DD-PBE0 on HSE06 geometries gives the vacancy–F complex (Vac<sub>Si</sub>–F<sub>i</sub>) in silicon-I (charge -1, spin 1, about C3v symmetry, nucleus: Si with 4 Si at 2.35 to 2.36 Å, 3.89 Å from the atom with the most spin, mean of 3 alike) a N↑ − N↓ in the atom's Voronoi cell of 0.028 electrons.